Calculated properties

According to r2SCAN, the (111) surface of B2 MgAu (space group Pm-3m) (ending in half a plane of Au over Mg) has an outward displacement of the outermost Au atoms relative to the slab centre of -0.41 Å. According to r2SCAN with HSE06 band edges, samarium on the cobalt site in BCoO₃ (space group R3̄c) (host decomposition products as atomic reservoirs) has an E_f(q = 0, E_F = E_VBM) of 3.55 eV. At the r2SCAN+rVV10 with HSE06 band edges level, a silicon substitutional on gallium (SiGa) in GaCd2AgSe4 (space group I-42m) (in the growth that favours it most) shows an E_f(q = +1, E_F = E_VBM) of -0.41 eV and an E_f(q = 0, E_F = E_VBM) of 1.02 eV. At the r2SCAN level, a SnBeCu2Se4(102) slab (space group I-4) (terminated by 2 Se, with Cu2BeSnSe beneath, from the bulk band edges) shows a VBM depth below vacuum of 5.39 eV. At the r2SCAN+rVV10 level, a ZnBa2S3(100) slab (space group Pnma) (Zn-terminated, with S beneath) shows a γ_surf of 0.75 J/m2. At the RPA+ on HSE06's orbitals level, H migration by the interstitial mechanism in Si3N4 (β-phase, charge -1) (remark: this method missed its lab check) shows an E_m along [0 0 1] of 0.63 eV. At the r2SCAN level, a Cu3Ba2O4Cl2(103) slab (space group I4/mmm) (Cu-terminated, with O2Cl beneath) shows an electron work function of 3.53 eV. According to r2SCAN, a beta-FeTiH(001) slab (space group Pmma) (terminated by half a plane of H, with Ti beneath) has an electron work function of 4.24 eV. At the r2SCAN level, interstitial F next to interstitial F in wurtzite GaN (space group P63mc) (remark: the host may rearrange around F_i–F_i(+2); a lower state of F_i–F_i(+2) may be missing; F_i can rearrange into a lower defect) shows a binding energy E_b (positive if bound) for (F_i–F_i)^+2 from F_i^+1 + F_i^+1 of 3.30 eV. According to r2SCAN+rVV10, a pair of Cd_In and In_Cd antisite defects in InCdPS (space group R3m) (charge: 0) has a formation energy of a pair of neighbouring anti-site defects of 0.59 eV. According to r2SCAN, an AuNi4Lu(110) slab (space group F-43m) (terminated by half a plane of Ni, with LuNi2Au beneath) has a sphere-integrated magnetic moment of the topmost nickel atoms of 0.63 μ_B. According to r2SCAN, a neutral O vacancy in Gd2Ti2O7 (space group Fd-3m) (site 48f at 0.42 0.12 0.12, O-rich) has a defect formation energy without geometry optimisation of 6.36 eV and a Δμ_tot of 0.0 μ_B.